HSE06 run on cotunnite-type manganous fluoride finished: narrowing of the HSE06 gap on aligning the spins = 0.69 eV, HSE06 gap with parallel spins = 4.80 eV
HSE06 run on rhombohedral EuSiF6 [R-3m, #166] finished: narrowing of the HSE06 gap on aligning the spins = 0.11 eV, HSE06 gap with parallel spins = 4.66 eV